First-principles data

## tetragonal AgCuHgSnS₄ (No. 82), Zn at the Cu position (ZnCu), 1 in every 8 substituted
PBEsol results
computed energy separation between the highest filled and lowest empty states: 0.000 eV

## Mn2Cr6Co (Immm)
MACE-MPA-0 (machine-learned potential) results
remark: doubtful: the cell and its end members may not have kept one structure
energy of mixing ΔE_mix (reference states: Mn₈Co and Cr₈Co, both in space group I4/mmm): 40.92 meV/atom

## YFe2O4 (P2/m), Ga substituting for Fe, 1 in 8
r2SCAN results
remark: doubtful: the moment doesn't fit the electron count, so bands are partly filled on this k-mesh
total spin moment ms of the cell: 4.739 μ_B
largest local spin magnetic moment μ_spin: 3.693 μ_B

## monoclinic ZrU₃S₄Se₄ (No. 6)
HSE06 results
remark: doubtful: it includes the strain energy of another functional's geometry
formation enthalpy: -1.8 eV/atom

## BaSn5Te6 (C2/m), (010) surface, 13.6 Å film
OFR2 results
computed Eg: 0.6 eV

## tetragonal Hf₈Ni₃Ge (hafnium nickel germanide) (No. 89)
MACE-MPA-0 (machine-learned potential) results
cell volume per atom: 18 Å^3/atom

## triclinic RbSnCl₂I (No. 2), neutral Rb self-interstitial (Rbᵢ), 30-atom simulation cell
PBEsol results
total spin moment ms of the cell: 1 μ_B
largest local spin magnetic moment μ_spin: 0.138 μ_B

## cubic intermetallic TaMnCo₂ (110) (No. 225), 8.3 Å thick film
vdW-DF-C09 results
remark: doubtful: it includes the strain energy of another functional's geometry
surface energy γ: 3.0 J m⁻²